Calculated properties

- MgBi2 (space group C2/m), (001) surface, 8.6 Å film: LDA calculated band gap 0.0 eV
- AuCu6In2 (space group C2/m): PET-OMat-S (machine-learned potential) E_f 0.0 eV per atom